| Compound | Symmetry | Theory | Compression modulus [GPa] |
|---|---|---|---|
| FeTiP | Pnma, #62 | r2SCAN | 168 |
| Al11KO17 | P6_3/mmc, #194 | r2SCAN | 168 |
| RbSc13Ti6S32 | P2/m | PBEsol | 21 |
| BaB2S | P4/mmm, #123 | r²SCAN+rVV10 | 70 |
| Ca2MgSnTe4 | R-3m | r²SCAN+rVV10 | 45 |
| WHfC2 | I4_1/amd, #141 | r2SCAN | 313 |
| SrBa2As4 | Fdd2, #43 | r²SCAN+rVV10 | 38 |
| AlLiSi2O3N2 | P6_3/mmc, #194 | r2SCAN | 169 |
| BiPb2KSe2S2 | C2/m, #12 | r²SCAN+rVV10 | 38 |
| SnRu2Tm2 | C2/c, #15 | r2SCAN | 114 |
| AlFeMn2Zr2 | Cmcm, #63 | r2SCAN | 82 |
| Be2TeSe | Pna2_1, #33 | r2SCAN | 68 |